Computed values

PW91 predicts that a 2D form of ordered CrBr0.5Cl2.5 has a largest atomic spin magnetic moment of 3.029 μ_B.

PBE predicts that the neutral carbon vacancy (V_C) in LaB5C (P4mm) (calculated in a cell of 56 atoms) has a density of states within about 0.4 eV of the Fermi energy of 0.195 states/eV per atom.

PBE gives IrCoSi4 (R-3m) an a-axis length of 3.885 Å, a c of 19.55 Å, a ρ of 7.087 g/cc, a mean NN distance of 2.334 Å and a min. internuclear distance of 2.279 Å.

PBE gives bromine at the tellurium position (Br_Te) (3-fold site) in a sheet of GeBi2Te4 (sublattice concentration 1/16) (remark: doubtful: the moment doesn't fit the electron count, so bands are partly filled on this k-mesh) a net spin magnetization integrated over the cell of 0.764 μ_B and a largest atomic spin magnetic moment of 0.031 μ_B.

r2SCAN predicts that the neutral tantalum self-interstitial (Ta_i) in TaMoSe4 (P-6m2) (24-atom supercell, elemental reference states) (remark: doubtful: it includes the strain energy of another functional's geometry) has an E_form of 1.18 eV.

vdW-DF-cx gives arsenic at the sulfur position (As_S) in B4 MgS (4.17% As substitution) a net spin magnetization integrated over the cell of 1 μ_B and a largest atomic spin magnetic moment of 0.583 μ_B.

r2SCAN gives a sheet of skippenite (Bi2Se2Te) (R-3m) (1 layer) a valence band maximum below the vacuum level of 6.18 eV.

LDA gives MgSnGe4O6 (Pmm2) (remark: doubtful: it includes the strain energy of another functional's geometry) an enthalpy of mixing ΔH_mix from the Pmm2 end members MgSn5O6 and MgGe5O6 of 0.165 meV atom⁻¹.

r2SCAN+rVV10 predicts that the neutral tellurium vacancy (V_Te) (next to 3 Cd and 1 Mg) in ordered Mg0.5Cd0.5Te (R3m) (calculated in a cell of 28 atoms) has a calculated maximum gap around the Fermi energy of 1.747 eV and a calculated E_gap (HOMO-LUMO) of 1.747 eV.

LDA predicts that the neutral nitrogen vacancy (V_N) in WN (P3m1) (calculated in a cell of 36 atoms) has a density of states within about 0.4 eV of the Fermi energy of 0.655 states/eV per atom.

PBEsol gives aluminum at the magnesium position (Al_Mg) in Mg4TeO7 (F-43m) (sublattice concentration 1/8) an a-axis length of 8.613 Å, an average bond length at the dopant site (4 nearest neighbors) of 1.781 Å and a per-atom volume change ΔV/V_0 of 0.452 %.

PBEsol predicts that boron at the carbon position (B_C) in SiC (I-4m2) (+1% (001) epitaxial strain, dopant fraction 1/27) has a substitutional energy of 2.22 eV.